1. rhombohedral BiFeO3, (0001)-plane biaxial strain: -3%, cell clamped out of plane: HSE06 (remark: doubtful: two programs disagree under PBEsol) minimum first-shell distance around O 1.922 Å